At the r2SCAN meta-GGA level, Ba2ZnSn [Fm-3m, cubic] shows a number of 5p electrons per tin atom in filled states of 4.2 and a normalized first moment of the occupied Sn 5p projected density of states about EF of -1.16 eV.

According to r2SCAN+rVV10, Tl8TeI3Cl3 [R-3m, rhombohedral] has a volume of 38.1 Å³ per atom.